Q: What does r2SCAN+rVV10 give for an NbOI2-type monolayer of HfOBr2 (lowest form kept from a search in a 1×1 cell, on the polar form's lattice, space group Pmma) (remark: not checked against measurements; it has no polar well; only roughly relaxed, and may have returned to the polar or another known form)?
A: The E_rel (reference: polar structure) is -13.00 meV per 8-atom cell, the magnitude of the dipole potential step across it is 0.00 V and the thickness d (outermost atomic plane to outermost atomic plane) is 3.78 Å.

Q: What does GGA-PBEsol give for an NbOI2-type monolayer of TiOF2 (in a form that is antipolar, with alternate rows of cells reversed, on the polar form's lattice) (remark: not checked against measurements; the polar form is unstable)?
A: The E_rel (reference: polar structure) is -16.90 meV per 8-atom cell.